| Formula | System | Theory | Remark | ΔE_sub [eV] |
|---|---|---|---|---|
| WC-type niobium(III) nitride | P_{N}, 1/18 substitution | DFT-r2SCAN | doubtful: it includes the strain energy of another functional's geometry | 2.88 |